ZrCuGe2 (112) (space group P4/nmm), terminated by Ge over Zr2Cu2Ge2 by r²SCAN → work function Φ 4.46 eV
eta-W6Fe6C (100), terminated by 2 Fe over 2 Fe and W by r²SCAN → work function Φ 4.25 eV
rock-salt tin arsenide (111) (space group Fm-3m), terminated by Sn over As by r²SCAN → work function Φ 4.49 eV
YCo5 (space group P6/mmm), (0001) surface, ending in YCo2 over 3 Co by r²SCAN → work function Φ 3.78 eV
Fe2MnGa (100) (space group P4/mmm), terminated by FeMn over FeGa by r²SCAN → work function Φ 3.92 eV
CaLaPtCu (space group Amm2), (011) surface, ending in La over Cu by r²SCAN → work function Φ 2.40 eV
TbIr4B4 (001) (space group P4_2/n), terminated by Ir2B2 over Tb by r²SCAN → work function Φ 4.74 eV
Y2Zn3Ge (010) (space group Fmmm), terminated by YZn2 over YZnGe by r²SCAN → work function Φ 4.17 eV
Ce2NiGa10 (107) (space group I4/mmm), terminated by Ga over 2 Ga by r²SCAN → work function Φ 4.30 eV
Ta2AuAl (101) (space group I4/mmm), terminated by a half-occupied layer of Au over Ta by r²SCAN → work function Φ 4.23 eV
Nb6O (010) (space group C2/m), terminated by 2 Nb over 2 Nb by r²SCAN → work function Φ 3.46 eV
Hf2Al3 (100) (space group Fdd2), terminated by HfAl over Al by r²SCAN → work function Φ 3.95 eV
ZnPtAsO6 (space group P-31c), (10-10) surface, ending in AsO2 (out of PtAsO2) over 2 O, Pt (out of PtAsO2) and 2 O by r²SCAN → work function Φ 6.54 eV
DyMgIn (space group P-62m), (0001) surface, ending in Mg3In2 over Dy3In by r²SCAN → work function Φ 3.88 eV
WRu3 (space group Pm-3m), (110) surface, ending in WRu over 2 Ru by r²SCAN → work function Φ 4.41 eV
A15 V3Sb (110), terminated by a half-occupied layer of Sb over V by r²SCAN → work function Φ 4.43 eV